DFT results

| Compound | Symmetry | System | Method | Remark | Result |
|---|---|---|---|---|---|
| M-type LuTaO4 | C2/c | O vacancy, site 8f at 0.25 0.47 0.22, in the growth that favours it most | r²SCAN with HSE06 band edges | - | formation energy with the Fermi level at midgap 0.09 eV |
| zinc-blende GaAs | - | Ru dopant on a Ga site | DD-RSH-CAM | - | (1+/0) thermodynamic transition level above the valence band edge 0.59 eV; (1+/0) thermodynamic transition level below the conduction band edge 0.94 eV; (0/1−) thermodynamic transition level above the valence band edge 1.21 eV; (0/1−) thermodynamic transition level below the conduction band edge 0.32 eV |
| LiTaO2 | P63/mmc, No. 194 | (10-10)-oriented surface, outermost layer Ta (out of TaO2), subsurface 2 O (out of TaO2) and 2 Li, from the bulk band edges | r2SCAN | - | conduction band minimum below the vacuum level 1.87 eV |
| defect chalcopyrite HgAl2Se4 | - | interstitial H atom, under the most favorable growth conditions for the defect | r²SCAN with HSE06 band edges | - | formation energy with the Fermi level at midgap 1.03 eV |
| Bi3InMo2O12 | C2/c, No. 15 | Mo-on-In antisite defect | r²SCAN with HSE06 band edges | - | (3+/2+) thermodynamic transition level above the valence band edge 2.40 eV; (3+/2+) thermodynamic transition level below the conduction band edge 1.56 eV; (2+/1+) thermodynamic transition level above the valence band edge 2.59 eV; (2+/1+) thermodynamic transition level below the conduction band edge 1.37 eV; (1+/0) thermodynamic transition level above the valence band edge 3.14 eV; (1+/0) thermodynamic transition level below the conduction band edge 0.81 eV |
| monoclinic HfO2 | P21/c | N on O's site next to Sc on Hf's site | r2SCAN | the host may rearrange around N_O(+3) | E_bind (positive means attraction) for (N_O–Sc_Hf)^{2+} formed from N_O^{3+} + Sc_Hf^{1-} 1.30 eV |
| Li2SnSe3 | Cc, No. 9 | Li vacancy diffusion, ion charge: 1, path: the easiest | r²SCAN+rVV10 on a learned potential's paths | - | migration energy 0.42 eV |
| Zr2Se0.5S0.5 | Pnnm | random alloy | r2SCAN | - | cell volume per atom 19.5 Å^3/atom |
| emplectite BiCuS2 | - | Cu monovacancy, under the most favorable growth conditions for the defect | r²SCAN+rVV10 with HSE06 band edges | - | formation energy E_f of the defect with charge 0 for a Fermi level at the top of the valence band 1.21 eV; formation energy E_f of the defect with charge -1 for a Fermi level at the top of the valence band 1.26 eV |
| CaAuZnSi2 | I-4m2 | (112) surface, ending in Si over CaAuZn | r2SCAN | - | E_surf 0.96 J m-2 |
| alpha-quartz SiO2 | P3221 | Hf on Si's site next to interstitial Cu | r2SCAN | - | metastable (1+/0) thermodynamic transition level above the valence band edge 5.06 eV |
| FeAs4 | C2221 | N on As's site, site 8c at 0.22 0.48 0.7, in the growth that favours it most | r²SCAN with HSE06 band edges | - | formation energy E_f of the defect with charge +1 for a Fermi level at the top of the valence band 2.29 eV; formation energy E_f of the defect with charge 0 for a Fermi level at the top of the valence band 3.02 eV; formation energy E_f of the defect with charge -1 for a Fermi level at the top of the valence band 4.09 eV; formation energy E_f of the defect with charge -2 for a Fermi level at the top of the valence band 6.21 eV |
| MgHfO3 | R3c, No. 161 | interstitial Mg (Mg_i) diffusion, ion charge: 2, path: the easiest | r²SCAN on a learned potential's paths | - | migration energy 2.02 eV |
| SrSeO4 | P21/c | Ba on Sr's site, in equilibrium with the phases into which the crystal would decompose | r²SCAN with HSE06 band edges | further charges may be stable | formation energy E_f of the defect with charge 0 for a Fermi level at the top of the valence band 0.35 eV |
| ordered CdSiAs0.5P1.5 | C2, No. 5 | C dopant on a P site, 2b position, fractional coordinates 0, 0.29, 0.5 | r²SCAN with HSE06 band edges | - | (0/1−) thermodynamic transition level above the valence band edge 0.03 eV; (0/1−) thermodynamic transition level below the conduction band edge 1.88 eV |
| beta-TeO2 | - | F dopant on an O site, Wyckoff position 8c at (0.21, 0.08, 0.67) | HSE06 | - | (1+/1−) thermodynamic transition level above the valence band edge 2.65 eV; (1+/1−) thermodynamic transition level below the conduction band edge 0.65 eV |
| Nb7Mo | P4/mmm, No. 123 | (100)-oriented surface, outermost layer a half-occupied layer of Nb, subsurface Nb3Mo | r2SCAN | - | scalar surface stress ½ Tr f (positive if tensile) 1.9 N/m |
| α-Cu2P2O7 | - | (001)-oriented surface, outermost layer Cu, subsurface 2 O | r2SCAN | - | m_loc of the uppermost Cu sites 0.63 μB |
| LaRu3Si2 | P6/mmm, No. 191 | (11-21)-oriented surface, outermost layer Ru, subsurface LaRu2Si2 and, on the other side, outermost layer LaRu2Si2, subsurface Ru | r2SCAN | - | average surface energy 1.76 J m-2; mean tensile surface stress averaged over in-plane directions 1.7 N/m |
| KMgP3O9 | P-6c2 | Mg vacancy, in the growth that favours it most | r²SCAN with HSE06 band edges | further charges may be stable | formation energy E_f of the defect with charge -1 for a Fermi level at the top of the valence band 5.40 eV; formation energy E_f of the defect with charge -2 for a Fermi level at the top of the valence band 8.29 eV |
| Hf2ZrAl | P4/mmm, No. 123 | (001)-oriented surface, outermost layer 2 Hf, subsurface ZrAl | r2SCAN | - | WF 4.15 eV |
| CuV3O8 | P-1, No. 2 | (010)-oriented surface, outermost layer VO, subsurface O | r2SCAN | - | outward displacement of the outermost O atoms relative to the slab centre -0.22 Å; outward displacement of the outermost V atoms relative to the slab centre -1.52 Å |
| spinel ZnGa2O4 | Fd-3m | O vacancy | HSE06 | further charges may be stable | (2+/0) thermodynamic transition level above the valence band edge 3.09 eV; (2+/0) thermodynamic transition level below the conduction band edge 1.31 eV |
| Sr2V0.5Cr0.5O4 | I4/mmm, No. 139 | statistically disordered mixed crystal | r²SCAN+U | - | mean separation between nearest-neighbor vanadium and oxygen atoms 1.89 Å; mean separation between nearest-neighbor chromium and oxygen atoms 1.97 Å |